Computed values

BaGeSe4Zn [Ama2]; r2SCAN+rVV10 and r2SCAN; elastic constant (C44): 20.6 GPa; elastic constant (C55): 12.9 GPa; elastic constant (C66): 15.2 GPa